DFT results

compound  symmetry  case  method  remark  formation enthalpy [eV/atom]
hexagonal Ir1 Rh1 Si2 Zn4  P-6m2, #187  -  PET-MAD-S 1.6 (machine-learned potential)  -  -0.41
tetragonal Pt2 Ta1  I4/mmm, #139  -  hybrid DFT (HSE06)  doubtful: it includes the strain energy of another functional's geometry  -0.94
orthorhombic Hf2 Mo1 Zn2  Cmmm, #65  -  hybrid DFT (HSE06)  doubtful: it includes the strain energy of another functional's geometry  -0.09
tetragonal As2 Ba1 Ge1  I-42d, #122  -  GAM  doubtful: it includes the strain energy of another functional's geometry  -0.37
tetragonal Au1 Pt5 V4  P4/mmm, #123  -  PET-OMAD-S (machine-learned potential)  -  -0.50
Ge8 S3 Se1 Te4  -  two-dimensional crystal  rMS-RPBEl  doubtful: it includes the strain energy of another functional's geometry  -0.05
Ga4N3P  Pm  -  SevenNet-l3i5 (machine-learned potential)  -  -0.25
Y2Zn8InGa  Immm  -  DFT (r2SCAN)  -  -0.32
MgZr3N4  I4/mmm  -  MACE-MPA-0 (machine-learned potential)  -  -1.59
tetragonal tantalum diarsenide (TaAs2)  I4/mmm, #139  -  DFT (LDA)  doubtful: it includes the strain energy of another functional's geometry  -0.32
orthorhombic Cl1 Cs1 I2 Pb1  Pmn2_1, #31  -  DFT (PBEsol)  -  -1.33
monoclinic Cl2 Mn1 O2 Sn2  C2/m, #12  two-dimensional crystal, 1 ML  hybrid DFT (HSE06)  not the ground state; doubtful: it includes the strain energy of another functional's geometry  -1.40
rhombohedral Al1 Ba1 Zn2  R3m, #160  -  DFT (PBEsol)  -  -0.17
monoclinic H8 Se1 Sr8 Te3  C2/m, #12  -  DFT (r2SCAN)  -  -1.22
monoclinic Ir1 Pd1 Sr4  C2/c, #15  -  PET-MAD-S 1.6 (machine-learned potential)  -  -0.29
CuBO2  I-42d  -  DFT (PBEsol)  -  -1.51
monoclinic Ca5 Mg1 S6  C2/m, #12  -  r²SCAN+D3(BJ)  doubtful: it includes the strain energy of another functional's geometry  -2.39
monoclinic Ba3 Cu4 Sb4  C2/m, #12  -  PET-MAD-S 1.6 (machine-learned potential)  -  -0.69
Ta2Se  P4/nmm  -  rVV10  -  -0.39
AgAuGa2Se4  I-4  -  DFT (r2SCAN)  -  -0.46
Cs4TlCl5  I4  -  MACE-MPA-0 (machine-learned potential)  -  -1.88
Sc2CuGa3  P3m1  -  DFT (r2SCAN)  -  -0.64
orthorhombic Mo1 Pt2  Immm, #71  -  DFT (PBEsol)  -  -0.40
orthorhombic Mo1 Nb1 W3  Fmm2, #42  -  hybrid DFT (HSE06)  doubtful: it includes the strain energy of another functional's geometry  -0.04